{"compound": "Y4Ru3Zn", "space_group": "P4/mmm", "method": "r2SCAN", "elastic constant (C11) [GPa]": 169, "elastic constant (C12) [GPa]": 80.1, "elastic constant (C13) [GPa]": 67.7, "elastic constant (C33) [GPa]": 172, "elastic constant (C44) [GPa]": 42.3, "elastic constant (C66) [GPa]": 59.5}
{"compound": "β-copper(I) iodide", "space_group": "P-3m1", "method": "r2SCAN+rVV10", "elastic constant (C11) [GPa]": 61.5, "elastic constant (C12) [GPa]": 26.6, "elastic constant (C13) [GPa]": 8.3, "elastic constant (C33) [GPa]": 34.2, "elastic constant (C44) [GPa]": 6.4, "elastic constant (C14) [GPa]": 0.1}
{"compound": "β′-As2Te3", "space_group": "P21/m", "method": "r2SCAN+rVV10", "elastic constant (C44) [GPa]": 16.7, "elastic constant (C55) [GPa]": 18.3, "elastic constant (C66) [GPa]": 33.4, "elastic constant (C15) [GPa]": 11.1, "elastic constant (C25) [GPa]": -8.0, "elastic constant (C35) [GPa]": 1.4}
{"compound": "Y6PtSe5", "space_group": "C2/m", "method": "r2SCAN", "elastic constant (C11) [GPa]": 124, "elastic constant (C12) [GPa]": 32.2, "elastic constant (C13) [GPa]": 44.5, "elastic constant (C22) [GPa]": 124, "elastic constant (C23) [GPa]": 44.2, "elastic constant (C33) [GPa]": 109}